Simulation summary

Formula, Case, Theory, Remark, Peak recoil kinetic energy of any single Cu atom in the slab [eV]
bare Cu(111), "one impact of a neutral 5 eV F atom, incident along the normal, aimed at a point 0.1 Å from the highest Cu atom, on a line that passes 0.10 Å from Cu at the top and 1.36 Å from Cu 2.1 Å below the top, slab at 0 K", r2SCAN molecular dynamics, "the total energy wasn't well conserved; one trajectory, not a mean", 5.02